[r2SCAN meta-GGA] AgSbHF5 (I4mm, tetragonal) (remark: doubtful: the cell and its end members may not have kept one structure): excess enthalpy over a mechanical mixture of Fm-3m AgSbF6 and Fm-3m AgSbH6 = -37.07 meV atom⁻¹
[rSCAN] AgSbH4F2 (I4/mmm, tetragonal) (remark: doubtful: it includes the strain energy of another functional's geometry): excess enthalpy over a mechanical mixture of Fm-3m AgSbF6 and Fm-3m AgSbH6 = 4.160 meV atom⁻¹